Simulation summary

reaction 5 Ti(CH3)2Cp2(g) + 9 SiH2I2(g) → Ti5Si3(s) + 10 CpH(g) + 6 SiHI3(g) + 5 C2H4(g) + 6 H2(g) by ωB97M(2) with measured sublimation enthalpies and rev-vdW-DF2's formation energy of the solid (remark: the same calculation in ωB97M-V missed its lab check) => reaction enthalpy ΔH at T = 298 K 7.27 eV
tungsten film growth reaction WCl<sub>6</sub>(g) + 3 HCHO(g) → W(s) + 3 CO(g) + 6 HCl(g) by ωB97M-V with measured sublimation enthalpies (remark: this method missed its lab check) => reaction enthalpy ΔH at T = 298 K -0.44 eV
reaction Ru(hfac)2(CO)2(g) + Al(CH3)3(g) → Ru(s) + Al(hfac)(CH3)2(g) + Hhfac(g) + 1/2 C2H4(g) + 2 CO(g), Hhfac: hexafluoroacetylacetone (enol), hfac: hexafluoroacetylacetonate by ωB97M(2) with measured sublimation enthalpies (remark: the same calculation in ωB97M-V missed its lab check) => reaction enthalpy ΔH at T = 298 K 0.10 eV
reaction Co(Me-amd)2(g) + 4 HCOOH(g) → Co(s) + 4 HCN(g) + 8 CO(g) + 11 H2(g), Me-amd: N,N'-dimethylacetamidinate by ωB97M(2) with measured sublimation enthalpies (remark: the same calculation in ωB97M-V missed its lab check) => reaction enthalpy ΔH at T = 298 K 10.89 eV